MgLa2GeO6 in R-3, no. 148, under 15 GPa pressure | PBEsol (remark: without LO-TO splitting) | highest-frequency Γ mode without LO–TO splitting 797 cm^-1
rhombohedral Bi | PBEsol | unit-cell parameter a 4.519 Å | lattice parameter c 11.74 Å | ρ_calc 10.02 g/cc | average nearest-neighbor distance 3.074 Å | avg. distance from Bi to its 6 NNs 3.273 Å [experiment: a = 4.546, c = 11.862 Å (α, 298 K, hexagonal cell, average of several determinations), density = 9.75 g/cm³ (trigonal, 298 K)]
SrIn2SnO6 in R3, no. 146 | r2SCAN (remark: doubtful) | hole effective mass (harmonic mean over directions) 3.523 m_0
Ba3Ti2O7 in Fmm2, no. 42, -0.75% [010] uniaxial strain | PBEsol | lowest zone-centre optic mode frequency (negative when imaginary) 77.35 cm^-1 | orientationally averaged electronic relative permittivity εr,∞ 5.463 | long-wavelength index of refraction (isotropic average) 2.337